{"formula": "one added water molecule (whole or as two hydroxyls) in amorphous In-Zn oxide (In:Zn = 5:1)", "case": "mean over sites beside voids", "xc": "HSE06 (relaxed in HSE06)", "remark": "a learned potential made the glass; not checked against measurements, and a related check on crystals missed", "ΔE(molecule → 2 OH) [eV]": -0.71}
{"formula": "F atom elimination from BF2Br upon gas-phase electron capture to leave the BFBr⁻ anion", "xc": "ωB97M-V//ωB97X-D3(BJ)", "remark": "not checked against measurements", "thermochemical onset at 0 K [eV]": 5.48}
{"formula": "clean Si(001)-2×1 with a single Ga atom immediately beneath the site", "case": "reaction SiH2Cl2(g) → SiHCl2* + H* (dissociative adsorption) at the two atoms of one dimer (bare Si and bare Si), surface cell area 2.36 nm²", "xc": "HSE06-D3(BJ)//r2SCAN+rVV10", "remark": "r2SCAN+rVV10 missed its lab check on barriers", "activation barrier relative to the adsorbed state [eV]": 0.19, "saddle-point energy relative to the separated reactants [eV]": -0.33, "reverse barrier [eV]": 2.28, "maximum uphill energy along the reaction pathway, from any state to any later one [eV]": 0.19}
{"formula": "ionic dissociation of C6H9N3O2 in liquid H2O yielding C6H8N3O2⁻ + H⁺", "case": "ligand, in any protonation state: L-histidinate", "xc": "ωB97M-V/C-PCM//B3LYP-D4 with no outer waters and a literature proton hydration energy", "remark": "the same calculation in ωB97M-V/SMD missed its lab check", "dissociation constant (pKa, 25 °C)": 10.7}
{"formula": "adsorbate-free Si(100) with buckled Si-Si dimers in a p(2×2) arrangement", "case": "surface Si atom (bonded to 3 Si, and to Zr of the adsorbate; 0.2 Å below the adsorbate-free surface's top heavy atom) beside intact adsorbed ZrCp(NMe2)3, adsorption density 0.85 nm⁻²", "xc": "PBEsol ΔSCF on r2SCAN+rVV10 geometries", "remark": "its lab check passed, but had no case like this; partly dissociated, with a bond stretched by over 18%", "Si 2p3/2 BE (vs. E_vac of the adsorbate-free surface, one-point calibration to experiment) [eV]": 103.86, "Si 2p3/2 core-level shift with respect to the substrate line [eV]": -0.48}
{"formula": "gas-phase dissociative electron attachment e⁻ + SiMeI → SiMe⁻ + I", "xc": "B2GP-PLYP-D3(BJ)//ωB97X-D3(BJ)", "remark": "not checked against measurements", "thermochemical onset at 0 K [eV]": 2.32}
{"formula": "rutile TiO2", "case": "(100) film strained 25% of the way to the lattice of IrO2, space group P42nm, the ideal rutile cell's axes, single domain at 0 K and fixed strain", "xc": "DFT (PBEsol)", "remark": "the same calculation in r2SCAN+rVV10 missed its lab check; functionals disagree on whether it's polar; the cell is polar, so this may be a frozen ferroelectric's response; undoped rutile TiO2 comes out much too soft", "orientationally averaged static dielectric constant": 233, "static dielectric constant perpendicular to the film": 230, "static dielectric tensor component εaa": 230, "static relative permittivity along the b axis": 221, "static dielectric constant along c": 247}
{"formula": "bare (111)-oriented bixbyite In2O3 surface", "case": "etch step CF4(g) → CF3 (on 1 O) + F (on 2 In) (CF4 breaking its C-F bond), 1.78 nm² supercell", "xc": "HSE06-D3(BJ)//r2SCAN+rVV10", "calculated thin-slab energy gap before the reaction step, taking surface states into account [eV]": 2.35, "slab HOMO energy vs. vacuum before the reaction step [eV]": -7.22, "lowest unoccupied level of the slab relative to the vacuum level before reaction [eV]": -4.87, "calculated Eg of the thin slab at the TS, surface states included [eV]": 2.38, "calculated thin-slab energy gap with the products still on the surface, taking surface states into account [eV]": 2.38}